We ran r²SCAN on Fe₅Co₃ in Im3̄m, No. 229 and found that its atomic volume is 11.4 Å^3/atom.
We ran r2SCANh on KCuZnTe₂ in I4̄m2, No. 119 and found that its theoretical band-gap energy is 1.88 eV.